Computed values

r²SCAN gives tetragonal Ti4MnPd (space group No. 123) an incompressibility K of 100 GPa.
r²SCAN gives rhombohedral Ba2Nb15O32 (space group No. 148) an incompressibility K of 135 GPa.
r²SCAN predicts that monoclinic Ag2VO2(PO4) (SVPO) (space group No. 12) has an incompressibility K of 69.3 GPa.
r²SCAN predicts that monoclinic Bi2MgO5 (space group No. 14) has an incompressibility K of 63.9 GPa.
r2SCAN+rVV10 predicts that C4H10O6Zn (space group C2/c) has an incompressibility K of 13.5 GPa.
r2SCAN+rVV10 predicts that monoclinic AgGeSeS2 (space group No. 12) has an incompressibility K of 21.9 GPa.
r2SCAN+rVV10 gives orthorhombic YAlSe3 (space group No. 40) an incompressibility K of 18.9 GPa.
r2SCAN+rVV10 gives Ba3AlO (space group Pm-3m) an incompressibility K of 37.2 GPa.
r²SCAN predicts that monoclinic Y5BiP6 (space group No. 12) has an incompressibility K of 88.2 GPa.
r²SCAN predicts that orthorhombic ScGaO3 (space group No. 62) has an incompressibility K of 203 GPa.
r²SCAN gives orthorhombic Ho2SiO4Se (space group No. 57) an incompressibility K of 123 GPa.
r²SCAN predicts that orthorhombic BaNdGaO4 (space group No. 19) has an incompressibility K of 108 GPa.